DFT results

Crystal	Case	Functional	Remark	ω_harm (intensity-weighted mean) [1/cm]
α-cristobalite SiO2(101) with 4.9 single silanols per nm²	band of the C-C stretch of CH3 bonded to C (mixed with the symmetric N-C stretch of CH2 bonded to C and N; rock of CH3 bonded to C; the higher in wavenumber of 2 such; 5 modes per cell) at the reacting site after the step O-H* + Hf(NEt2)4 → O-Hf(NEt2)3* + HNEt2, 1.6 nm² cell	rev-vdW-DF2	such values missed their lab check in r2SCAN+rVV10; the product may have lower forms	1014